Simulation summary

Q: What does DFT-LDA give for a two-dimensional crystal of PtTe (platinum telluride) in R-3m, rhombohedral (2-layer)?
A: The work function Φ is 4.8 eV.

Q: What does GGA-PBEsol give for the (11-20) surface of SrLa in P-6m2 (3.9 Å film)?
A: The work function Φ is 2.6 eV.

Task: estimate the GGA-PBEsol result for an ordered Hf1.5Ti0.5N(010) slab in Amm2, orthorhombic (slab thickness = 3.7 Å).
Answer: work function Φ 3.8 eV

Task: estimate the GGA-PBEsol result for a (110)-oriented surface of TiVGe4 (titanium vanadium germanide) in F222, orthorhombic (slab thickness = 8.5 Å).
Answer: work function Φ 4.1 eV

Task: estimate the WC result for an intermetallic Li3In(110) slab in Fm-3m, cubic (slab thickness = 7.0 Å).
Answer: work function Φ 3.5 eV

Q: What does AM05 give for a (110)-oriented surface of HfTi2N3 (hafnium titanium nitride) in I4/mmm, tetragonal (slab thickness = 4.3 Å)?
A: The work function Φ is 2.0 eV.

Task: estimate the GGA-PBEsol result for a (001)-oriented surface of TiTaSi4 (titanium tantalum silicide) in P2/c, monoclinic (slab thickness = 4.1 Å).
Answer: work function Φ 3.8 eV

Task: estimate the GGA-PBEsol result for a sheet of WMoTe4.
Answer: work function Φ 4.6 eV

Q: What does GGA-PBEsol give for a (010)-oriented slab of intermetallic HfNi (≈15 Å thick, Hf → Zr substitution at the outermost Hf sites)?
A: The work function Φ is 3.7 eV.

Q: What does PBE+D3(BJ) give for a two-dimensional crystal of VS2 (vanadium sulfide) in P-3m1, trigonal (1L)?
A: The work function Φ is 5.4 eV.

Task: estimate the r2SCAN meta-GGA result for an intermetallic WPt3(100) slab in I4/mmm, tetragonal (slab thickness = 3.9 Å).
Answer: work function Φ 5.6 eV

Task: estimate the r²SCAN+rVV10 result for a (0001)-oriented slab of intermetallic Ti3In (approximately 7 Å thick).
Answer: work function Φ 4.3 eV

Q: What does GGA-PBEsol give for a Ge3C(11-20) slab in P3m1, trigonal (slab thickness = 5.4 Å)?
A: The work function Φ is 4.6 eV.

Task: estimate the PW91 result for a NiAs-type VP(10-10) slab (slab thickness = 10.7 Å).
Answer: work function Φ 4.6 eV

Task: estimate the r²SCAN+rVV10 result for a two-dimensional crystal of HfTaTe4 (hafnium tantalum telluride) in P2/m, monoclinic (2-layer).
Answer: work function Φ 4.6 eV

Q: What does GGA-PBEsol give for an intermetallic ScZn3(0001) slab in P63/mmc, hexagonal (slab thickness = 8.6 Å)?
A: The work function Φ is 4.0 eV.

Q: What does GGA-PBE give for an intermetallic Pt3Pd2(10-11) slab in R-3m, rhombohedral (slab thickness = 7.1 Å)?
A: The work function Φ is 5.3 eV.

Task: estimate the GGA-PBEsol result for a (001)-oriented surface of MoCoSi (molybdenum cobalt silicide) in Pnma, orthorhombic (slab thickness = 10.4 Å).
Answer: work function Φ 4.5 eV

Q: What does DFT-LDA give for an intermetallic VAg3(111) slab in Pm-3m, cubic (slab thickness = 7.2 Å)?
A: The work function Φ is 4.5 eV.

Q: What does GGA-PBE give for an intermetallic NiAl2(001) slab in Immm, orthorhombic (slab thickness = 12.0 Å)?
A: The work function Φ is 4.1 eV.

Q: What does GGA-PBEsol give for a (010)-oriented surface of PtPdSi2 (platinum palladium silicide) in Pmc21, orthorhombic (slab thickness = 6.0 Å)?
A: The work function Φ is 4.9 eV.

Task: estimate the GGA-PBEsol result for a B2 HfRu(110) slab (slab thickness = 9.1 Å).
Answer: work function Φ 4.5 eV

Task: estimate the DFT-LDA result for the (11-20) surface of ScIn2GaN4 in R-3m (4.8 Å film).
Answer: work function Φ 4.6 eV

Q: What does GGA-PBE give for a vanadium atom occupying a Mo lattice site in a sheet of ordered W0.5Mo0.5S2 (25% V-doped, at an in-plane biaxial strain of +2%)?
A: The work function Φ is 5.8 eV.